DFT results

At the HSE03 level, the (001) surface of Sc2CrC2 (C2/m) (5.5 Å film) shows a DOS within ~0.2 eV of E$_{F}$ of 0.504 states/eV per atom.